At the PBEsol+DMFT at 600 K level, Sr2MgMn2Bi2O2 [I4/mmm, no. 139] (double counting: following, kelvin: 600) shows a magnetic-ion share of the DOS at whichever edge of that gap has the smaller share of 16 %.

According to r2SCAN+rVV10, Nb4O5Cl8 [P2] has a volume of 22.2 Å^3/atom.